| formula | symmetry | case | theory | d_NN(Al–S) at q = +3 [Å] | d_NN(Al–S) at q = -1 [Å] |
|---|---|---|---|---|---|
| Zn4SeS3 | P-43m, No. 215 | Al_i, ordered phase of the alloy | DD-RSH-CAM | 2.23 | 2.20 |